DFT results

Zn3MgSe3Te (Cm); GGA-PBEsol; mean electron mass 0.11 electron masses
NaGeAs (P63mc); r²SCAN; mean electron mass 0.25 electron masses
CaSrO4 (P2/c); LDA; mean electron mass 1.10 electron masses
AuLaS2 (C2/m); LDA; mean electron mass 0.37 electron masses
Ga2AuAgSe4 (P2/m); GGA-PBEsol; mean electron mass 0.75 electron masses
Zn2Cd4S3Se3 (P3m1); LDA; mean electron mass 0.08 electron masses
Ti2BiLiO6 (P4mm); r2SCAN+D3(BJ)-ATM (remark: doubtful); mean electron mass 1.05 electron masses
Mg2Li2SbAs (P4mm); SCAN; mean electron mass 0.31 electron masses
ZrHfNaN3 (C2/m); rev-vdW-DF2 (remark: doubtful); mean electron mass 0.73 electron masses
KSrP (F-43m); LDA; mean electron mass 0.23 electron masses
Hg3NBr3 (Pm); GGA-PBEsol; mean electron mass 0.18 electron masses
CaScLiS3 (C2/m); GGA-PBEsol; mean electron mass 0.45 electron masses
PtK2Te2 (Cmc2_1); LDA; mean electron mass 0.47 electron masses
PbSrBa2Te4 (P2/m); GGA-PBEsol (remark: doubtful); mean electron mass 0.39 electron masses
V2MgTe4 (C2/m); HISS (remark: doubtful); mean electron mass 0.22 electron masses
Al2GaInSb4 (Cm); GAM; mean electron mass 0.04 electron masses
Ba3CaTe4 (Cmmm); GLLB-SC (remark: doubtful); mean electron mass 0.40 electron masses
CdCu2SiSeTe3 (Cm); r²SCAN (remark: doubtful); mean electron mass 0.10 electron masses
GaZn2CsSe4 (I222); GGA-PBEsol; mean electron mass 0.25 electron masses
Ca2BaSiO5 (P-42m); r2SCAN+D4; mean electron mass 0.44 electron masses
LuBa2O3F (P4/nmm); HSE06; mean electron mass 0.67 electron masses
Ga3Sc2N5 (Imm2); r²SCAN; mean electron mass 0.82 electron masses
BiSb3P4Te4 (P1); r2SCAN+D3(BJ); mean electron mass 0.45 electron masses
Zn5Hg2MgSe8 (P3m1); r²SCAN; mean electron mass 0.09 electron masses